First-principles data

Calculations on the ligand transfer F* + HBr → Br* + HF, which hands Br to a top Sc atom (originally bonded to 5 F) on ScF3(100) surface at its five-coordinated site (cell area 1.62 nm²) with r2SCAN+rVV10 yield a d_Br-Sc (new bond, product) of 2.82 Å.